Q: What does PBEsol give for perovskite SrTiO₃ with 1 N_O and 1 F_O substitutions in 4 formula units (lowest arrangement found, stress-free, space group P1, pseudocubic axes a ≤ b ≤ c) (remark: not checked against measurements; functionals give different space groups)?
A: The unit-cell dimension a is 3.872 Å, the unit-cell edge length b is 3.892 Å, the lattice parameter c is 3.973 Å, the formula-unit volume is 59.87 Å^3 and the average cation–anion–cation bond angle between linked octahedra is 168.9 °.

Task: estimate the PBEsol result for calcium-substituted zincblende AlN with a cation-site dopant fraction of 18.8% balanced by vacancies at 6.25% of the nitrogen positions (stress-free, one quasi-random Al39Ca9N45 cell) (remark: not checked against measurements).
Answer: a-axis length 4.540 Å

Task: estimate the PBEsol result for zinc blende Al0.75Sc0.25N with Zn on 2.08% of the cation sites and O on 2.08% of the anion sites (stress-free, one quasi-random Al35Sc12ZnN47O cell) (remark: not checked against measurements).
Answer: a-axis length 4.496 Å

Q: What does PBEsol give for Zr₃Al (Pm3̄m)?
A: The unit cell dimension a is 4.3292 Å.
When it is measured, a = 4.372 Å (Cu3Au type).

Task: estimate the PBEsol result for layered hexagonal (held flat) GaN with Sc on 8.33% of the cation sites (stress-free, one quasi-random Ga44Sc4N48 cell).
Answer: a-axis length 3.344 Å and lattice constant c 4.665 Å

Q: What does PBEsol give for wurtzite GaN with Zn on 33.3% of the cation sites and Nb on 16.7% of the cation sites (stress-free, one quasi-random Ga24Zn16Nb8N48 cell) (remark: not checked against measurements)?
A: The a-axis length is 3.258 Å and the lattice constant c is 5.205 Å.

Q: What does r2SCAN+rVV10 give for AlN (wurtzite), La content 33.3% of cation sites ((0001) film at -2% biaxial strain, one quasi-random Al32La16N48 cell) (remark: not checked against measurements)?
A: The a-axis length is 3.310 Å and the lattice constant c is 5.494 Å.

Task: estimate the r2SCAN+rVV10 result for the 180° domain wall on (10-10) in wurtzite Al0.917Sc0.083N (the zigzag inversion boundary IDB*, one random arrangement of 216 sites).
Answer: lattice parameter a of a single domain 3.141 Å and single-domain lattice constant c 4.993 Å

Task: estimate the RPBE result for rock-salt titanium mononitride (Fm3̄m).
Answer: unit cell dimension a 4.274 Å
Measurements on it find a = 4.241 Å (powder, diffraction database).

Task: estimate the LDA result for perovskite BaZrO3 ((111) film at -2% biaxial strain, space group P-1, pseudocubic axes a ≤ b ≤ c) (remark: not checked against measurements).
Answer: unit-cell dimension a 4.102 Å, unit-cell edge length b 4.118 Å, lattice parameter c 4.123 Å, formula-unit volume 69.59 Å^3, average cation–anion–cation bond angle between linked octahedra 168.3 ° and maximum lattice angle deviation from 90° 1.6 °

Q: What does PBEsol give for delafossite CoPdO2 (R-3m)?
A: The lattice parameter a (hexagonal setting) is 2.814 Å and the hexagonal lattice constant c is 17.622 Å.

Task: estimate the PBEsol result for zinc-substituted zincblende GaN with a cation-site dopant fraction of 18.8% balanced by vacancies at 6.25% of the nitrogen positions (stress-free, one quasi-random Ga39Zn9N45 cell) (remark: not checked against measurements).
Answer: a-axis length 4.541 Å

Q: What does r2SCAN+rVV10 give for Mg/Ti co-substituted wurtzite GaN with cation-site fractions of 8.33% Mg and 8.33% Ti ((0001) film at -2% biaxial strain, one quasi-random Ga40Mg4Ti4N48 cell) (remark: not checked against measurements)?
A: The a-axis length is 3.140 Å and the lattice constant c is 5.237 Å.

Q: What does LDA give for perovskite SrTiO₃ with 1 In_Ti and 1 Nb_Ti substitutions in 4 formula units (lowest arrangement found, stress-free, space group P1, pseudocubic axes a ≤ b ≤ c) (remark: not checked against measurements)?
A: The unit-cell dimension a is 3.914 Å, the unit-cell edge length b is 3.927 Å, the lattice parameter c is 3.960 Å, the formula-unit volume is 60.87 Å^3, the average cation–anion–cation bond angle between linked octahedra is 163.8 ° and the maximum lattice angle deviation from 90° is 0.3 °.

Q: What does r2SCAN+rVV10 give for Mg/Ge co-substituted wurtzite AlN with cation-site fractions of 16.7% Mg and 16.7% Ge (stress-free, one quasi-random Al32Mg8Ge8N48 cell) (remark: not checked against measurements)?
A: The a-axis length is 3.147 Å and the lattice constant c is 5.047 Å.

Task: estimate the LDA result for polar orthorhombic (Pca21) Hf0.5Zr0.5O2 with La on 12.5% of the cation sites and compensating vacancies on 3.12% of the O sites (stress-free, one quasi-random Hf14Zr14La4O62 cell) (remark: not checked against measurements).
Answer: a-axis length 5.228 Å, cell parameter b 5.067 Å and lattice constant c 5.110 Å

Task: estimate the r2SCAN+rVV10 result for LaAlO₃ with the perovskite structure ((110) film at +2% biaxial strain, space group C2/c, pseudocubic axes a ≤ b) (remark: not checked against measurements).
Answer: unit-cell dimension a 3.799 Å, unit-cell edge length b 3.799 Å, lattice parameter c 3.856 Å, formula-unit volume 55.63 Å^3, average cation–anion–cation bond angle between linked octahedra 168.7 ° and maximum lattice angle deviation from 90° 1.7 °

Task: estimate the LDA result for Ca/Hf co-substituted wurtzite GaN with cation-site fractions of 16.7% Ca and 16.7% Hf ((0001) film at +2% biaxial strain, one quasi-random Ga32Ca8Hf8N48 cell) (remark: not checked against measurements).
Answer: a-axis length 3.384 Å and lattice constant c 5.123 Å

Q: What does r2SCAN give for Y-doped layered hexagonal GaN (33.3% of cation sites, layers held flat) (clamped to the wurtzite phase's (0001) plane at 0% biaxial strain, one quasi-random Ga32Y16N48 cell) (remark: not checked against measurements)?
A: The a-axis length is 3.405 Å and the lattice constant c is 5.247 Å.

Q: What does LDA give for perovskite CaTiO₃ with 1 N_O and 1 F_O substitutions in 8 formula units (lowest arrangement found, stress-free, space group P1, pseudocubic axes a ≤ b ≤ c) (remark: not checked against measurements)?
A: The unit-cell dimension a is 3.754 Å, the unit-cell edge length b is 3.768 Å, the lattice parameter c is 3.804 Å, the formula-unit volume is 53.80 Å^3, the average cation–anion–cation bond angle between linked octahedra is 152.6 ° and the maximum lattice angle deviation from 90° is 1.3 °.

Task: estimate the LDA result for a TiO₂/SiO₂ superlattice (rutile phase, (100) stacking) (3 and 1 cation planes in turn, stress-free, space group P2/m, the ideal rutile cell's axes) (remark: not checked against measurements).
Answer: unit-cell dimension a 4.487 Å, unit-cell edge length b 4.452 Å, lattice parameter c 2.851 Å, formula-unit volume 28.48 Å^3 and maximum lattice angle deviation from 90° 0.5 °

Task: estimate the LDA result for a superlattice of alternating (001) layers of perovskite SrTiO₃ and BaZrO₃ (3 and 1 cation planes in turn, stress-free, space group Pc, pseudocubic axes a ≤ b) (remark: not checked against measurements).
Answer: unit-cell dimension a 3.934 Å, unit-cell edge length b 3.934 Å, lattice parameter c 3.932 Å, formula-unit volume 60.85 Å^3, average cation–anion–cation bond angle between linked octahedra 168.0 ° and maximum lattice angle deviation from 90° 0.1 °

Task: estimate the r2SCAN result for LaOsSi₃ (I4mm).
Answer: unit cell dimension a 4.285 Å and lattice parameter c 9.999 Å

Task: estimate the r2SCAN+rVV10 result for GaN (wurtzite), Sb content 25% of cation sites (stress-free, one quasi-random Ga36Sb12N48 cell) (remark: not checked against measurements).
Answer: a-axis length 3.311 Å and lattice constant c 5.298 Å

Q: What does LDA give for Zn/Zr co-substituted wurtzite AlN with cation-site fractions of 16.7% Zn and 16.7% Zr ((0001) film at +3% biaxial strain, one quasi-random Al32Zn8Zr8N48 cell) (remark: not checked against measurements)?
A: The a-axis length is 3.296 Å and the lattice constant c is 4.844 Å.

Q: What does r2SCAN give for oxygen-deficient wurtzite ZnO (4.17% of O sites vacant, no charge compensation) (stress-free, Zn48O46 cell) (remark: not checked against measurements)?
A: The a-axis length is 3.216 Å and the lattice constant c is 5.169 Å.

Q: What does LDA give for a TiO₂/SnO₂ superlattice (anatase structure, (100) orientation) (1 and 1 cation planes in turn, stress-free, space group Pmma, the ideal anatase cell's axes) (remark: not checked against measurements)?
A: The unit-cell dimension a is 3.797 Å, the unit-cell edge length b is 3.873 Å, the lattice parameter c is 10.016 Å and the formula-unit volume is 36.82 Å^3.

Q: What does PBEsol give for Zn/Ti co-substituted wurtzite AlN with cation-site fractions of 16.7% Zn and 16.7% Ti ((0001) film at -1% biaxial strain, one quasi-random Al32Zn8Ti8N48 cell) (remark: not checked against measurements)?
A: The a-axis length is 3.136 Å and the lattice constant c is 5.072 Å.

Q: What does HSE06 give for HfO₂:Fe (Pca2₁, 12.5% cation-site substitution, 3.12% of O sites vacant for charge balance) (stress-free, one quasi-random Hf28Fe4O62 cell) (remark: not checked against measurements)?
A: The a-axis length is 5.245 Å, the cell parameter b is 5.019 Å and the lattice constant c is 5.063 Å.

Q: What does PBEsol give for Lu-doped layered hexagonal AlN (33.3% of cation sites, layers held flat) (stress-free, one quasi-random Al32Lu16N48 cell) (remark: not checked against measurements)?
A: The a-axis length is 3.489 Å and the lattice constant c is 4.428 Å.

Task: estimate the PBEsol result for B1-phase Ga₀.₇₅Sc₀.₂₅N with Lu occupying 12.5% of cation sites (stress-free, one quasi-random Ga30Sc12Lu6N48 cell) (remark: not checked against measurements).
Answer: a-axis length 4.368 Å

Q: What does r2SCAN give for zinc blende GaN with Mg on 33.3% of the cation sites and Nb on 16.7% of the cation sites (stress-free, one quasi-random Ga24Mg16Nb8N48 cell) (remark: not checked against measurements)?
A: The a-axis length is 4.629 Å.